At the r2SCAN+D3(BJ) level, substitutional Se on the O site (6-fold site) in A-lanthanum(III) oxide (1/18 substitution) shows a substitution energy E_sub of 2.8 eV. At the DFT-LDA level, Pt substituting for Pd in HfPd (Cmcm) (1 in 12) (remark: doubtful: it includes the strain energy of another functional's geometry) shows a substitution energy E_sub of -1.0 eV. At the SevenNet-0 (machine-learned potential) level, substitutional Li on the In site in B1 indium(III) arsenide (1/16 substitution) shows a substitution energy E_sub of -0.5 eV. According to GGA-PBEsol, substitutional Mn on the Ni site in tetragonal MgNi2P2 (I4/mmm) (1/10 substitution) has a substitution energy E_sub of 0.0 eV. At the rev-vdW-DF2 level, Sb substituting for Hf in HfV2O7 (Pa-3) (1 in 4) (remark: doubtful: it includes the strain energy of another functional's geometry) shows a substitution energy E_sub of 7.8 eV. According to MS-PBEl, substitutional C on the Se site (site 2 of 2) in 4H(b)-tantalum diselenide (1/24 substitution) (remark: doubtful: it includes the strain energy of another functional's geometry) has a substitution energy E_sub of 2.5 eV. According to PET-OMat-S (machine-learned potential), substitutional Ga on the Al site in trigonal Al3Ca3NbO14Si2 (P321) (1/6 substitution) has a substitution energy E_sub of 3.0 eV. According to r²SCAN, substitutional Cr on the Nb site (4-fold site) in orthorhombic pentaniobium trisilicide (Nb5Si3) (Fmmm) (1/20 substitution) has a substitution energy E_sub of 0.8 eV. According to HSE, Ta substituting for Ti in Zr2TiGa2 (C2/m) (1 in 7) has a substitution energy E_sub of 0.5 eV. At the GGA-PBEsol level, substitutional Cd on the Ga site in rhombohedral niobium gallium carbide (Nb2GaC) (R-3m) (1/7 substitution) shows a substitution energy E_sub of 0.6 eV. According to vdW-DF3-opt2, substitutional Mg on the Zn site (site 1 of 3) in rhombohedral ordered Cd0.625Zn0.375Se0.75Te0.25 (R3m) (1/9 substitution) has a substitution energy E_sub of -1.3 eV. At the r²SCAN level, substitutional Hf on the Sc site (site 1 of 2) in orthorhombic O5Sc2Ti (Cmc2_1) (1/12 substitution) (remark: doubtful) shows a substitution energy E_sub of 0.7 eV. According to r²SCAN, K substituting for Sr in SrCaAg2 (P4/mmm) (1 in 8) has a substitution energy E_sub of 0.8 eV. At the HSE level, substitutional Cd on the Ag site in monoclinic Ag2GeS3 (Cm) (1/12 substitution) (remark: doubtful: it includes the strain energy of another functional's geometry) shows a substitution energy E_sub of 0.1 eV. According to PET-MAD-S 1.6 (machine-learned potential), substitutional Sb on the Se site in tetragonal AsCd4ISe2 (I-42m) (1/8 substitution) has a substitution energy E_sub of 1.8 eV. At the r2SCAN+rVV10 level, substitutional W on the Mo site (site 1 of 3) in triclinic Mo3S3Te5V (P1) (1/6 substitution) shows a substitution energy E_sub of 0.5 eV. According to rev-vdW-DF2, substitutional Te on the P site in cadmium silicon phosphide chalcopyrite (1/16 substitution) (remark: doubtful: it includes the strain energy of another functional's geometry) has a substitution energy E_sub of 1.5 eV. At the HSE level, substitutional S on the Se site (next to 4 Ag and 2 Bi) in monoclinic Ag3BiSe4 (C2/m) (1/16 substitution) (remark: doubtful: it includes the strain energy of another functional's geometry) shows a substitution energy E_sub of 0.2 eV. At the PET-OMAD-S (machine-learned potential) level, Sr substituting for Ba (7-fold site) in Ba3Zn3Ga (P-1) (1 in 12) shows a substitution energy E_sub of 0.0 eV. According to PET-OMAD-S (machine-learned potential), substitutional Ge on the Al site in tetragonal Al2Co3Nb (P4/mmm) (1/8 substitution) has a substitution energy E_sub of 0.5 eV. According to r2SCAN+D3(BJ), substitutional Se on the S site in 2H-niobium disulphide (1/16 substitution) has a substitution energy E_sub of 0.3 eV. At the rev-vdW-DF2 level, substitutional Ge on the Sn site in hexagonal CaPd2Sn (P6_3/mmc) (1/8 substitution) (remark: doubtful: it includes the strain energy of another functional's geometry) shows a substitution energy E_sub of 0.1 eV. At the GGA-PBEsol level, substitutional vanadium on the P site in orthorhombic silver tetrathiophosphate (Ag3PS4) (Pmn2_1) (1/4 substitution) shows a substitution energy E_sub of -1.4 eV. At the WC level, substitutional Ge on the Cu site (site 1 of 2) in tetragonal AsCu3S4 (I-42m) (1/12 substitution) (remark: doubtful: it includes the strain energy of another functional's geometry) shows a substitution energy E_sub of 0.6 eV.